1. 4H-silicon carbide (space group P6₃mc, no. 186), interstitial H paired with a Mg atom occupying a Si lattice site, global-minimum configuration found for each charge state: r²SCAN (remark: not checked against measurements) lowest principal value of the elastic dipole tensor for q = -1, EF = E_VBM (positive = expansive) 10.7 eV, intermediate principal value of the elastic dipole tensor (positive = expansive) for charge state -1, Fermi level at the VBM 14.9 eV, P1 in the -1 charge state for EF = Ev (elastic dipole principal values ordered P1 ≥ P2 ≥ P3, positive for dilatation of the crystal) 17.5 eV
2. α-gallium nitride, native N interstitial paired with a Sc atom occupying a Ga lattice site, global-minimum configuration found for each charge state: DD-r2SCAN (remark: not checked against measurements) algebraically smallest eigenvalue of Pij, the elastic dipole tensor, in the 0 charge state (positive if the crystal expands) 14.4 eV, middle principal value of the elastic dipole tensor Pij at q = 0 (positive = expands the crystal) 18.3 eV, largest principal value of the elastic dipole tensor in charge state 0 (positive for lattice expansion) 28.9 eV
3. rutile GeO2 (space group P42/mnm), interstitial Sb, in the lowest form on its migration path: r²SCAN (remark: a rival form or path lies close; not checked against measurements) lowest principal value of the elastic dipole tensor for q = +3, EF = E_VBM (positive = expansive) 41.6 eV, intermediate principal value of the elastic dipole tensor (positive = expansive) for charge state +3, Fermi level at the VBM 51.6 eV, P1 in the +3 charge state for EF = Ev (elastic dipole principal values ordered P1 ≥ P2 ≥ P3, positive for dilatation of the crystal) 55.2 eV
4. wurtzite aluminum nitride, Hf atom occupying an Al lattice site paired with a Ca atom occupying an Al lattice site, global-minimum configuration found for each charge state: HSE06 (remark: not checked against measurements) algebraically smallest eigenvalue of Pij, the elastic dipole tensor, in the 0 charge state (positive if the crystal expands) 19.3 eV, middle principal value of the elastic dipole tensor Pij at q = 0 (positive = expands the crystal) 30.6 eV, largest principal value of the elastic dipole tensor in charge state 0 (positive for lattice expansion) 30.6 eV
5. m-hafnium oxide, Sn atom occupying a Hf lattice site paired with a Nb atom occupying a Hf lattice site, global-minimum configuration found for each charge state: r²SCAN (remark: not checked against measurements) lowest principal value of the elastic dipole tensor for q = +1, EF = E_VBM (positive = expansive) -7.6 eV, intermediate principal value of the elastic dipole tensor (positive = expansive) for charge state +1, Fermi level at the VBM -4.2 eV, P1 in the +1 charge state for EF = Ev (elastic dipole principal values ordered P1 ≥ P2 ≥ P3, positive for dilatation of the crystal) 1.0 eV
6. diamond-cubic Ge (space group Fd-3m), B on Ge's site next to S on Ge's site, in its lowest form at each charge: r²SCAN algebraically smallest eigenvalue of Pij, the elastic dipole tensor, in the 0 charge state (positive if the crystal expands) -10.7 eV, middle principal value of the elastic dipole tensor Pij at q = 0 (positive = expands the crystal) -10.4 eV, largest principal value of the elastic dipole tensor in charge state 0 (positive for lattice expansion) -2.6 eV
7. θ-alumina (space group C2/m, no. 12), F atom occupying an O lattice site paired with a F atom occupying an O lattice site, global-minimum configuration found for each charge state: DD-r2SCAN (remark: the pair may not be bound; not checked against measurements) lowest principal value of the elastic dipole tensor for q = +2, EF = E_VBM (positive = expansive) 1.0 eV, intermediate principal value of the elastic dipole tensor (positive = expansive) for charge state +2, Fermi level at the VBM 5.8 eV, P1 in the +2 charge state for EF = Ev (elastic dipole principal values ordered P1 ≥ P2 ≥ P3, positive for dilatation of the crystal) 8.0 eV
8. quartz (silica) (space group P3₂21, no. 154), Sn atom occupying a Si lattice site paired with a C atom occupying an O lattice site, global-minimum configuration found for each charge state: r²SCAN (remark: the supercell may bias an open shell's anisotropy; not checked against measurements) lowest principal value of the elastic dipole tensor for q = -1, EF = E_VBM (positive = expansive) 1.9 eV, intermediate principal value of the elastic dipole tensor (positive = expansive) for charge state -1, Fermi level at the VBM 4.5 eV, P1 in the -1 charge state for EF = Ev (elastic dipole principal values ordered P1 ≥ P2 ≥ P3, positive for dilatation of the crystal) 11.2 eV
9. diamond cubic Si (space group Fd-3m), Au on Si's site next to In on Si's site, in its lowest form at each charge: HSE06 (remark: the spin is unsure) algebraically smallest eigenvalue of Pij, the elastic dipole tensor, in the 0 charge state (positive if the crystal expands) 1.8 eV, middle principal value of the elastic dipole tensor Pij at q = 0 (positive = expands the crystal) 12.6 eV, largest principal value of the elastic dipole tensor in charge state 0 (positive for lattice expansion) 12.6 eV